Calculated properties

the aqueous cleavage of the Si-H bond of SiF3-H by F⁻, 3 further explicit waters, etchant at 1 mol/L, associative path; ωB97M-V/SMD//B3LYP-D4 (remark: this method missed its lab check); Δ‡G at 25 °C (greatest increase from the reactants or any preceding local minimum) 76.2 kJ mol⁻¹; log10(k_Eyring/s⁻¹) per bond at 25 °C with 1 mol/L etchant -0.6; Eyring log(k_2/M⁻¹ s⁻¹) per bond at 25 °C and infinite dilution 5.5
ZrO2 (polar orthorhombic, No. 29) doped with Lu and Ta on 12.5% and 12.5% of the cation sites respectively, stress-free, one quasi-random Zr24Lu4Ta4O64 cell, uniform polarization reversal with the polar and spacer layers swapping roles; HSE06 on r2SCAN+rVV10 geometries (remark: not checked against measurements; may be too low, as this method's own top may lie elsewhere; another path to the same state is lower); energy barrier to polarisation reversal, ΔE_b 29.2 meV per formula unit
amorphous In-Zn oxide (In:Zn = 1:1), O atom (bonded to 1 In and 3 Zn; 2.71 Å from the defect) at interstitial H (charge -1; as H on metal; nearest metals Zn at 1.8 Å, In at 1.9 Å, Zn at 2.0 Å, Zn at 3.0 Å and In at 3.1 Å); DFT (r2SCAN) (remark: such values missed their lab check; a learned potential made the glass; it may ionize in a larger cell; usually not the lowest form at this charge); ¹⁷O NMR quadrupolar coupling parameter C_Q 2.09 MHz; EFG asymmetry parameter η 0.52
one Ru atom replacing one Si atom 4.6 Å under the Si-terminated (111) face of NiSi2, Ru relaxes off the site; RPBE on rescaled rev-vdW-DF2 geometries (remark: the same calculation in rev-vdW-DF2 missed its lab check on pure metals); substitution energy E_sub (Ru on the Si site, elemental solid reference states) 0.05 eV
Ruddlesden–Popper (RP) compound Sr3Zr2O7, (001) film at 0% biaxial strain, space group Cmc21, the ideal Ruddlesden-Popper cell's axes a ≤ b; DFT (PBEsol) (remark: not checked against measurements); average Zr polar off-centering along a 0.020 Å; mean Zr polar displacement along the b axis 0.020 Å; average c-axis polar displacement of zirconium atoms 0.000 Å; P_ion (formal charges) 6.6 μC/cm²
[Zn(H2O)6]^2+ + NH2OH <=> [Zn(NH2OH)(H2O)5]^2+ + H2O (aqueous), ligand, in any protonation state: hydroxylamine; ωB97M-V/SMD//B3LYP-D4 with 12 explicit outer waters plus a DLPNO-CCSD(T) correction found without them (remark: the same calculation in ωB97M-V/SMD missed its lab check; the method's mean absolute error on like measurements is 2.3 log units); log10 of the association constant at 25 °C 1.5
AlN(10-10), with one F on each top Al and one H on each top N, etch step *NH + HF(g) → F (on 1 Al) + *NH-H (HF splitting its H-F bond), 0.93 nm² cell; r2SCAN+rVV10 (remark: the product has a lower form); calculated thin-slab band gap including surface states with the products adsorbed 5.27 eV
gaseous MnOBr⁻, sextet, anion of: bromooxomanganese; ωB97X-D3(BJ); R_Mn–O 1.694 Å; R_Mn–Br 2.465 Å; θ_Br-Mn-O 180 deg
Pt(111)/amorphous HfO2/Pt(111) stack, O atom (bonded to 4 Hf at 2.12 to 2.25 Å; 5.2 Å into the amorphous HfO2 from the electrode's outer plane) in a stack; LAK ΔSCF on r2SCAN geometries (remark: atoms' shifts narrowly missed their lab check; one small model of the interface; the stack has a lower, rebuilt form; the oxide's binding energies are probably too high); O 1s XPS peak position in binding energy (E_F = 0, calibrated to one measured peak) 529.28 eV
Li2BaMg2Ge2 (space group R-3m), r2SCAN structure; r2SCAN+SOC + Boltzmann transport with a constant mean free path (remark: not checked against measurements; its Fermi surface is small, so slight doping could change this greatly); transverse Lorentz-force magnetoresistance Δρ/ρ (mean over three axes, B × MFP = 100 T nm) 3.8 %; transverse Lorentz-force magnetoresistance Δρ/ρ (mean over three axes, B × MFP = 1000 T nm) 200 %; orbital magnetoresistance with field parallel to current (average of three axes, B times mean free path = 100 T nm) 1.2 %; orbital magnetoresistance with field parallel to current (average of three axes, B times mean free path = 1000 T nm) 24 %
elementary step CHOH* → HCO* + H* on the Si-terminated (011) surface of PtSi (axes b < a < c); harmonic transition-state theory on optB88-vdW//rev-vdW-DF2 (remark: the same calculation in rev-vdW-DF2 missed its lab check on barriers); log10 of the rate constant of the forward reaction in s⁻¹ at 200 °C 9.8; log10 of the rate constant of the forward reaction in s⁻¹ at 300 °C 10.3; log10 of the rate constant of the forward reaction in s⁻¹ at 400 °C 10.7; log10 k_b (s⁻¹ per site, unit coverages) at 300 °C 4.1
unsupported (111) nanosheet comprising 8 cationic layers of m-ZrO2 (P21/c), with 4 H2O taken up on each face per 49 Å² cell; r2SCAN+rVV10 (remark: not checked against measurements; sensitive to the arrangement of H); size of the vacuum-level shift from one face to the other 0.00 eV; ionization potential change ΔI compared with the bare slab (bulk valence band top to vacuum level, both faces averaged) -0.82 eV
substitutional nitrogen impurity (N_O) in amorphous In-Ga-Zn-O of composition In:Ga:Zn = 4:2:3, at an O site originally bonded to Zn at 1.94 Å, In at 2.12 Å, In at 2.24 Å, In at 2.28 Å, Fermi level at the conduction band minimum, against ½N2 and ½O2; DD-PBE0 (remark: a learned potential made the glass; not checked against measurements, and a related check on crystals missed; a single hole may be bound too weakly; one site in one model); charged-state formation energy (q = 0) 4.83 eV
amorphous HfO2 with 6.7 OH/nm², reaction O-H* + HfI4 → O-HfI3* + HI at a full inhibitor layer of trimethoxy(propyl)silane (bound by Si(nPr)(OMe)3 + H* → SiC5H13O2* + CH4O; 2.5 per nm²), 1.19 nm² cell; HSE06-D3(BJ)//r2SCAN+rVV10 (remark: not checked against measurements; one patch of a glass that a learned potential made); energy of the adsorbed products relative to the separated reactants -1.20 eV
reaction ZnH(SH)(g) + e⁻ → ZnH⁺(g) + SH(g) + 2e⁻; r2SCAN-D4//ωB97X-D3(BJ) (remark: not checked against measurements); 0 K thermochemical threshold energy 11.71 eV
gaseous RuCl2Br⁻, anion of: bromodichlororuthenium; ωB97M-V//ωB97X-D3(BJ); ground-state 2S + 1 value 5
diamond cubic Si, Al_Si–Zn_Si, charge 0, spin 1/2, about Cs symmetry, nucleus: Si with 4 Si at 2.35 to 2.36 Å, 2.35 Å from the atom with the most spin, mean of 2 alike; hybrid DFT (HSE06) (remark: the cell is far too small for this state); spin-up minus spin-down electron count in the atom's Voronoi cell 0.027 electrons; N_p↑ − N_p↓ in the atom's PAW sphere 0.011 electrons; d contribution to the site's PAW-sphere spin magnetisation 0.002 electrons
the reaction NH2N* → NHN* + H* on Ru(10-11); rev-vdW-DF2 (remark: this method missed its lab check); forward barrier E_a,fwd, referenced to the adsorbed reactant 0.73 eV
CsCl-type RuSi(100), Ru termination, smooth bare surface, primitive surface cell; DFT (r2SCAN) (remark: not checked against measurements); fraction of electrons reflected into a different band 0.01
NO surface species on an Al3Ta(110) slab with aluminum termination; detailed balance with unit sticking on r2SCAN+rVV10//rev-vdW-DF2 (remark: the same calculation in rev-vdW-DF2 missed its lab check on binding energies); log10 of the rate constant for desorption in s⁻¹ at 200 °C -9.1; log10 of the rate constant for desorption in s⁻¹ at 300 °C -4.6; log10 of the rate constant for desorption in s⁻¹ at 400 °C -1.4
methylated amorphous SiO2 (a model of SiOCH), with 2.8 Si-CH3 and 1.4 OH per nm², bis(ethylcyclopentadienyl)ruthenium adsorbed on a full inhibitor layer of benzoic acid (bound by PhCOOH + OH* → C7H5O2* + H2O; 0.7 per nm²), 1.45 nm² cell; transition-state theory on optB88-vdW//r2SCAN+rVV10 (remark: not checked against measurements; one patch of a glass that a learned potential made; the slab may have a lower form; with estimated vibrations); Arrhenius E_des for intact molecular desorption at 250 °C 1.00 eV; log10 of the molecular desorption rate constant in s⁻¹ at 150 °C 6.4; log10 of the molecular desorption rate constant in s⁻¹ at 250 °C 8.6; log10 of the molecular desorption rate constant in s⁻¹ at 350 °C 10.2
gallium zinc oxide (amorphous, 1 Ga per 2 Zn), O atom (bonded to 1 Ga and 3 Zn at 1.86 to 2.20 Å), defect-free, quenched sample 2; LAK on r2SCAN geometries (remark: such values missed their lab check; a learned potential made the glass); ¹⁷O NMR quadrupolar coupling parameter C_Q -2.39 MHz
gaseous CH2I, name: iodomethyl radical; ωB97M-V//ωB97X-D3(BJ); change in cation energy upon geometry optimization from the neutral structure -0.11 eV; energy change of the anion on relaxation from the neutral geometry -0.63 eV
monoclinic (P21/c) Hf0.5Zr0.5O2 with Ti on 6.25% of the cation sites, clamped to the polar phase's (111) plane at +3% biaxial strain, in its own lowest orientation, one quasi-random Hf15Zr15Ti2O64 cell; r2SCAN+rVV10; volume per cation site 33.67 Å^3; σ_∥ (mean in-plane stress, tensile positive) 0.8 GPa
reaction Ni(acac)2* → Ni(CH3C(O)CHC(CH2)O)(acac)* + H* on Ni/Si-terminated NiSi(111) precovered with 2.6 H per nm², 1.54 nm² cell, acac: acetylacetonate; optB88-vdW//rev-vdW-DF2 (remark: the same calculation in rev-vdW-DF2 missed its lab check on clean surfaces' barriers); transition-state level on the energy profile, with the gas-phase reactant as zero -1.22 eV; coverage-induced shift of the transition-state energy from its clean-surface value, both relative to the gas phase 0.79 eV
the aqueous cleavage of the Si-O bond of SiF3-OSO2OH (a cluster model of SiO2 in sulfuric acid) by acid hydrolysis with H3O⁺, 3 further explicit waters, etchant at 1 mol/L, associative path; ωB97M-V/SMD//B3LYP-D4 (remark: this method missed its lab check; probably too high, as the hydronium must stay beside the bond); relative electronic energy of the pre-reactive complex (separated reactants set to zero) -78.5 kJ mol⁻¹; ΔE‡_el (separated reactants → TS1, Si-O bond formation) -68.8 kJ mol⁻¹; electronic energy of formation of the first intermediate (adduct) from the isolated reactants -73.1 kJ mol⁻¹; electronic energy of the second intermediate (adduct) relative to the isolated reactants -95.7 kJ mol⁻¹; electronic energy of the third transition state relative to the separated reactants (Si-O breaks and 2 H transfers) -48.4 kJ/mol; electronic energy of the adduct (third intermediate) referenced to the infinitely separated reactants -75.5 kJ mol⁻¹
an isolated pair of neutral Mn and Br atoms, lowest electronic state found, spin-unrestricted; scalar-relativistic CCSD(T) (remark: unlike r2SCAN's); number of excess majority-spin electrons at a distance of 0.4 Å 0.00
gas-phase reaction Ti(NEt2)4 → Ti(NHEt)(NEt2)3 + C2H4; ωB97M(2)//PBE0-D3(BJ) (remark: not checked against measurements); reaction enthalpy change, ΔH_rxn (298 K) 72.6 kJ mol⁻¹
supported Co_2 cluster on bare GaN(10-10), lowest form found, unreacted with the surface; HSE06+D3(BJ)//r2SCAN+rVV10 (remark: the same calculation in r2SCAN+rVV10 missed its lab check); binding energy per atom relative to isolated adatoms (positive = bound) 0.03 eV; binding energy of one atom to the rest of the adsorbed cluster, relative to an isolated adatom (positive if bound) 0.05 eV; binding energy per atom relative to free atoms (positive = bound) 2.40 eV
GaN, layered hexagonal, buckling suppressed by constraint, cation-site dopants Mg (16.7%) and Ti (16.7%), stress-free, one quasi-random Ga32Mg8Ti8N48 cell; HSE06 on r2SCAN+rVV10 geometries (remark: not checked against measurements); energy relative to the wurtzite phase 259.4 meV per formula unit
HfCp(NMe2)3 adsorbed on bare Ir(111), coverage 0.98 per nm², intact; r2SCAN+rVV10; net Bader charge of the adsorbate 0.37 e; ΔΦ_ads -2.30 eV
Al(acac) adsorbed on Mo(110), acac: acetylacetonate; rev-vdW-DF2; net Bader charge of the adsorbate -0.88 e; work function shift on adsorption at 1 adsorbate per 1.12 nm² -0.96 eV; ω_max of the adsorbate (harmonic) 3064 cm⁻¹